{"compound": "ordered Si0.75Ge0.25O2", "space_group": "P2", "method": "r²SCAN", "directional harmonic mean hole mass ⟨1/mh*⟩⁻¹ [m0]": 1.060, "alloy formation enthalpy from the Pbcn parent compounds GeO2 and SiO2 [meV atom⁻¹]": 13.84}
{"compound": "Mg5CdPb6O12", "space_group": "I4mm", "method": "PBE", "directional harmonic mean hole mass ⟨1/mh*⟩⁻¹ [m0]": 1.090}
{"compound": "Sn3ZnO4", "space_group": "Pmm2", "method": "r2SCAN+D3(BJ)", "directional harmonic mean hole mass ⟨1/mh*⟩⁻¹ [m0]": 0.628}
{"compound": "ordered GaSe0.5S0.5", "space_group": "Cm", "system": "2D slab, layer count 1", "method": "r2SCAN+D3(BJ)", "remark": "doubtful", "directional harmonic mean hole mass ⟨1/mh*⟩⁻¹ [m0]": 3.196}